Task: estimate the r2SCAN molecular dynamics result for the recoil ejection of Hf from the surface of monoclinic HfO2(-111), starting from the bare surface, with 2 Br put in place of O at 3.1 per nm² (kick along the outward normal to the Hf atom, which has 5 Hf-O and 2 Hf-Br bonds to the surface and lies 2.43 Å below the highest atom, 1.31 nm² cell at 0 K) (remark: not checked against measurements).
Answer: outward kinetic energy left to the HfBr2O once it has escaped (estimated after a recoil of 18.97 eV) 1.96 eV, outward kinetic energy left to the HfBr2O once it has escaped (estimated after a recoil of 23.85 eV) 5.46 eV and outward kinetic energy left to the HfBrO once it has escaped (estimated after a recoil of 32.91 eV) 9.79 eV